| crystal | system | method | remark | activation barrier relative to the adsorbed state [eV] | ETS relative to separated reactants [eV] | reverse barrier height with respect to the products in their adsorbed state [eV] |
|---|---|---|---|---|---|---|
| α-cristobalite SiO2(101) with 4.9 Q3 silanols (single Si-OH) per nm² | reaction O-AlMe(OiPr)* + NH3 → O-Al(NH2)(OiPr)* + CH4 (co-reactant's ligand exchange; following O-H* + AlMe2(OiPr) → O-AlMe(OiPr)* + CH4; the grafted Al is bonded to one O and one OH of the surface), 1.63 nm² cell | HSE06-D3(BJ)//r²SCAN+rVV10 | r2SCAN+rVV10 missed its lab check on barriers | 1.70 | 0.81 | 1.66 |